Computed values

Within DFT-HSE06, YNiGa$_{2}$ [#166] is found to have a lowest optical phonon at the zone centre (negative if imaginary) of 108.7 cm⁻¹.
WTa$_{2}$Pt [#123] was studied in PET-OMAD-S (machine-learned potential), where its lowest optical phonon at the zone centre (negative if imaginary) equals 74.62 cm⁻¹.
AgF [#194] was studied in WC, where its lowest optical phonon at the zone centre (negative if imaginary) equals 69.88 cm⁻¹.
PbB$_{2}$SnO$_{6}$ [#148] was studied in MACE-MPA-0 (machine-learned potential), where its lowest optical phonon at the zone centre (negative if imaginary) equals 78.50 cm⁻¹.
Within PET-OMat-S (machine-learned potential), CaPd2AsP3 [Imm2] is found to have a lowest optical phonon at the zone centre (negative if imaginary) of -40.88 cm⁻¹.
Ba$_{2}$La$_{2}$O$_{2}$S$_{3}$ [#12] was studied in DFT-r2SCAN, where its lowest optical phonon at the zone centre (negative if imaginary) equals 63.03 cm⁻¹, its mean electronic relative permittivity equals 4.582 and its long-wavelength refractive index (mean over directions) equals 2.141.
Within DFT-r2SCAN, Ga2AlB2Sb5 [R3m] is found to have a lowest optical phonon at the zone centre (negative if imaginary) of 37.79 cm⁻¹.
K2MgH3F [Immm] (at 3 GPa) was studied in r2SCAN+D4, where its lowest optical phonon at the zone centre (negative if imaginary) equals 123.8 cm⁻¹, its mean electronic relative permittivity equals 2.675 and its long-wavelength refractive index (mean over directions) equals 1.635.
Within DFT-PBEsol, Zn$_{2}$CdHgS$_{3}$Se [#38] (ε$_{biax}$ = +1.5% in the (100) plane) is found to have a lowest optical phonon at the zone centre (negative if imaginary) of 31.02 cm⁻¹.
La3SnO [Pm-3m] (-1.6% biaxial strain in the (001) plane) was studied in DFT-PBEsol, where its lowest optical phonon at the zone centre (negative if imaginary) equals 97.81 cm⁻¹.
Sn$_{3}$STe$_{3}$Se$_{2}$ [#1] was studied in rVV10, where its lowest optical phonon at the zone centre (negative if imaginary) equals 49.26 cm⁻¹.
Zr6C5 [C2/m] was studied in DFT-PBEsol, where its lowest optical phonon at the zone centre (negative if imaginary) equals 185.1 cm⁻¹, its electron-phonon coupling constant λ equals 0.249 and its electrons' mean free path at 300 K equals 11.51 nm.